NbWAl6 in C2/m, neutral Al vacancy (next to 8 Al, 3 Nb and 1 W), 24-atom cell, from the pure elements by r²SCAN → formation enthalpy 1.5 eV